r2SCAN+U run on Mn₃O₆Sb (space group #1) finished: net magnetic moment = 0.40 μB/atom
r2SCAN0 run on KMgO₉P₃ (space group #188) finished: calculated least direct gap = 8.46 eV, density = 2.71 g/cm³, energy above competing phases = -10 meV/atom
G0W0@r2SCAN, before the exciton run on Cs3TaS4 (space group I-43m) finished: calculated band gap by G0W0, before the exciton = 4.67 eV
DFT-PBE run on thallium(I) orthoborate (space group #176) finished: density = 7.42 g/cm³, energy above competing phases = -44 meV/atom, cohesive energy = 4.43 eV/atom
DFT-r2SCAN run on Cs₂NbPb₂Sn₃ (space group #63) finished: density = 5.23 g/cm³, energy above competing phases = 95 meV/atom, cohesive energy = 3.10 eV/atom, states at Fermi level = 0.57 per eV per atom
DFT-HSE06 run on FKO₄Ru (space group #146) finished: calculated least direct gap = 3.12 eV
DFT-r2SCAN run on Al₄IrRh₃ (space group #123) finished: volume = 13.2 Å³/atom
DFT-r2SCAN run on Bi₂Lu₃PtTm₃ (space group #189) finished: volume = 26.5 Å³/atom
DFT-PBE run on NdS₃Ta (space group #28) (remark: 4f moments left out) finished: net magnetic moment = 0.00 μB/atom
r2SCAN+rVV10 run on CClY (space group #12) finished: density = 3.84 g/cm³, energy above competing phases = 16 meV/atom
DFT-r2SCAN run on Li4SmMg3 (space group Cmcm) finished: formation energy = 0.01 eV/atom
DFT-r2SCAN run on Tl2Y2SnTe5 (space group R3m) finished: formation energy = -1.05 eV/atom
DFT-r2SCAN run on Co₃GaGd₂ (space group #166) finished: density = 9.16 g/cm³, energy above competing phases = 57 meV/atom, cohesive energy = 4.41 eV/atom, states at Fermi level = 0.58 per eV per atom
DFT-HSE06 run on LuRbS₂ (space group #166) finished: calculated least direct gap = 4.13 eV
DFT-r2SCAN run on antiperovskite InMn₃N finished: volume = 13.7 Å³/atom
DFT-r2SCAN run on Fe₂GePt (space group #119) finished: largest atomic moment = 3.00 μB, magnetisation = 1.26 T, size of the spin polarisation at Fermi level = 9 %, lead of parallel spins over the best other order = 87.8 meV per magnetic atom